r2SCAN predicts that AuBGe2O6 in P31m has a net magnetization of 0.00 μ_B/atom.

HSE06 gives As2CaMg2 in P-3m1 a net magnetization of 0.00 μ_B/atom.

r2SCAN gives ScGaSiO5 in Cc a net magnetization of 0.00 μ_B/atom.

r2SCAN gives NiW3 in Pbcm a net magnetization of 0.00 μ_B/atom.